Calculated properties

* amorphous InGaZnO4, 96 O atoms, non-defective cell, melt-quench realization 2: DFT-r2SCAN (remark: not checked against measurements; a learned potential made the glass) average initial-state O 1s binding energy shift of the 6 atoms bonded to 3 In and 1 Zn, relative to the average over all O atoms -0.15 eV, average initial-state O 1s binding energy shift of the 7 atoms bonded to 1 In and 2 Ga, relative to the average over all O atoms 0.06 eV, initial-state ⟨ΔEB⟩ for O 1s (13 sites coordinated by 1 In, 1 Ga and 1 Zn, relative to ⟨EB⟩ of all O sites) -0.32 eV, initial-state ⟨ΔEB⟩ for O 1s (11 sites coordinated by 1 In, 1 Ga and 2 Zn, relative to ⟨EB⟩ of all O sites) 0.22 eV